Computed values

| Formula | Case | Theory | Remark | Result |
|---|---|---|---|---|
| Ir(CH2CHCH2)3* dissociation into Ir(CH2CHCH2)2* and CH2CHCH2* on Ir(111) with 3.7 preadsorbed CH3C per nm² | supercell area of 1.61 nm² | harmonic transition-state theory on r²SCAN+rVV10//rev-vdW-DF2 | the same calculation in rev-vdW-DF2 missed its lab check on clean surfaces' barriers | lg(k_fwd/s⁻¹) at 200 °C 2.1; lg(k_fwd/s⁻¹) at 300 °C 4.0; lg(k_fwd/s⁻¹) at 400 °C 5.4; log10 k_b (s⁻¹ per site, unit coverages) at 300 °C -21.5; log10(reaction probability per collision from the gas) at 300 °C, site blocking by the layer ignored -5.1 |
| Al(CH3)2Cl* → Al(CH3)2* + Cl* on Rh(100) | - | harmonic transition-state theory on RPBE//rev-vdW-DF2 | it probably has a faster way to split | lg(k_fwd/s⁻¹) at 200 °C 10.7; lg(k_fwd/s⁻¹) at 300 °C 11.0; lg(k_fwd/s⁻¹) at 400 °C 11.3; log10 k_b (s⁻¹ per site, unit coverages) at 300 °C 9.5; log10 of the reactive uptake coefficient per gas-surface collision at T = 300 °C -0.5 |
| reaction Ru(C6H6)(tmm)* → Ru(C6H6)* + tmm* on Ru(0001) precovered with 10.1 H per nm² | 1.59 nm² cell, tmm: trimethylenemethane | harmonic transition-state theory on rev-vdW-DF2 | this method missed its lab check on clean surfaces' barriers; the barrier may be too high, as the path starts above the reactants' lowest state; the search may have missed a lower arrangement of the layer; the path may rise further; only an estimate, as no saddle converged; may be too fast, as any rise to the separated fragments isn't counted | lg(k_fwd/s⁻¹) at 200 °C 4.4; lg(k_fwd/s⁻¹) at 300 °C 5.8; lg(k_fwd/s⁻¹) at 400 °C 6.9 |
| formation of Al(CH3)2* and H* from AlH(CH3)2* on the Al/Sc-terminated Al3Sc(111) slab with I preadsorbed at an areal density of 5.2 nm⁻² | supercell area of 1.16 nm² | harmonic transition-state theory on r²SCAN+rVV10//rev-vdW-DF2 | the same calculation in rev-vdW-DF2 missed its lab check on clean surfaces' barriers; an adsorbed state may be short-lived | lg(k_fwd/s⁻¹) at 200 °C 12.0; lg(k_fwd/s⁻¹) at 300 °C 12.1; lg(k_fwd/s⁻¹) at 400 °C 12.2 |
| step MoF6* + Al* → MoF5* + AlF* on Mo(110) with a preadsorbed Al coverage of 14.3 nm⁻² | supercell area of 1.12 nm² | harmonic transition-state theory on r²SCAN+rVV10//rev-vdW-DF2 | the same calculation in rev-vdW-DF2 missed its lab check on clean surfaces' barriers; an adsorbed state may be short-lived; the path may rise further; only an estimate, as no saddle converged; may be too fast, as any rise to the separated fragments isn't counted | log10 k_fwd (s⁻¹ per site, unit coverages) at 200 °C 6.9; log10 k_fwd (s⁻¹ per site, unit coverages) at 300 °C 7.8; log10 k_fwd (s⁻¹ per site, unit coverages) at 400 °C 8.4 |
| PH3(ads) → PH2(ads) + H(ads) on Al/Cu-terminated θ-CuAl2(101) | - | harmonic transition-state theory on r²SCAN+rVV10//rev-vdW-DF2 | the same calculation in rev-vdW-DF2 missed its lab check on barriers | lg(k_fwd/s⁻¹) at 200 °C 7.3; lg(k_fwd/s⁻¹) at 300 °C 8.3; lg(k_fwd/s⁻¹) at 400 °C 9.0; log10 k_b (s⁻¹ per site, unit coverages) at 300 °C 2.9; log10 of the reactive uptake coefficient per gas-surface collision at T = 300 °C -1.0 |
| SiCl2CH3* → CH3* + SiCl2* on the Ni/Si-terminated NiSi(010) surface (b < a < c) | - | harmonic transition-state theory on RPBE//rev-vdW-DF2 | - | lg(k_fwd/s⁻¹) at 200 °C 1.5; lg(k_fwd/s⁻¹) at 300 °C 3.4; lg(k_fwd/s⁻¹) at 400 °C 4.8; log10 k_b (s⁻¹ per site, unit coverages) at 300 °C -0.4 |
| the reaction Ru(acac)3* → Ru(CH3C(O)CC(CH3)O)(acac)2* + H* on Al-terminated RuAl(100) precovered with 14.9 Al per nm² | 1.61 nm² cell, acac: acetylacetonate | harmonic transition-state theory on optB88-vdW//rev-vdW-DF2 | the same calculation in rev-vdW-DF2 missed its lab check on clean surfaces' barriers; the barrier may be far too high, as the path may not begin at the reactant's lowest pose; the layer is metastable; the barrier may be too low, as DFT didn't follow the whole path; may be too fast, as any rise to the separated fragments isn't counted | lg(k_fwd/s⁻¹) at 200 °C -4.9; lg(k_fwd/s⁻¹) at 300 °C -1.6; lg(k_fwd/s⁻¹) at 400 °C 0.8; log10 of the reactive uptake coefficient per gas-surface collision at T = 300 °C 0.0 |